| crystal | symmetry | system | functional | remark | electron affinity [eV] | experiment |
|---|---|---|---|---|---|---|
| K2CdCl4 (100) | No. 12 | t_film = 17.2 Å | optB88-vdW | - | 2.7 | - |
| BiNbO4 | I41/a | (101) surface, 9.6 Å film | vdW-DF3-opt2 | - | 3.0 | - |
| ordered Ga0.5Al0.5As0.5Sb0.5 (100) | No. 25 | t_film = 10.5 Å | DFT-HSE06 | - | 4.1 | - |
| CsRbAuCl (11-20) | No. 160 | t_film = 14.4 Å | r2SCAN+D3(BJ) | - | 1.6 | - |
| BaCdBiF | - | (100) film, about 9 Å thick (on the ordered crystal's own axes), with P for the outermost Bi | DFT-PBEsol | - | 2.1 | - |
| BeZnS2 (010) | No. 26 | t_film = 18.8 Å | r2SCAN+D3(BJ) | - | 2.6 | - |
| LiCdPSe4 | I-4 | (100) surface, 6.2 Å film | MGGAC | - | 3.7 | - |
| GdVO4 | - | (100) film, about 7 Å thick, with Se for the outermost O | DFT-HSE06 | - | 4.3 | - |
| YAlCO (11-20) | No. 166 | t_film = 6.9 Å | DFT-PBEsol | - | 2.2 | - |
| Rb3OI (11-20) | No. 194 | t_film = 15.4 Å | HSEsol+SOC | - | 0.9 | - |
| Zn3SSeTe (100) | No. 44 | t_film = 10.1 Å | OFR2 | - | 3.7 | - |
| ordered SnS0.5Se1.5 | No. 8 | 2D form, N = 2 layers | r2SCAN+D3(BJ) | doubtful | 5.2 | - |
| RaAgPoF (100) | No. 129 | t_film = 7.0 Å | DFT-HSE06 | - | 2.3 | - |
| plumboselite (Pb3SeO5) | Cmc21 | sheet, 1 layer | DFT (LDA) | - | 2.7 | - |
| 15R-ZnS (11-20) | No. 160 | t_film = 7.6 Å | DFT (LDA) | - | 3.7 | ZnS (zincblende, F-43m): electron affinity 3.9 eV |
| Ga4GeSb2Te (100) | No. 121 | t_film = 9.0 Å | DFT-r2SCAN | - | 4.2 | - |
| ScBr3 | - | Se_Br in a sheet, x_Se = 4.17% | DFT-r2SCAN | - | 6.0 | - |
| GaAl2P2Sb (100) | No. 119 | t_film = 10.0 Å | HLE16 | - | 4.9 | - |
| RaGaAs (11-20) | No. 156 | t_film = 8.7 Å | HISS | - | 2.7 | - |
| LuTlPo2 (11-20) | No. 166 | t_film = 13.2 Å | DFT-PBEsol | - | 3.5 | - |
| Cd2HgSe2Te | Imm2 | (010) surface, 11.1 Å film | DFT-PBEsol | - | 4.5 | - |
| Bi2Ti2O7 (110) | No. 12 | t_film = 11.2 Å | DFT-PBEsol | - | 3.8 | - |
| ZrF4 | P21/c | (001) surface, 7.7 Å film | DFT-r2SCAN | - | 5.1 | - |
| ordered Mg0.5Hg0.5S (100) | No. 33 | t_film = 3.5 Å | DFT-HSE06 | - | 3.3 | - |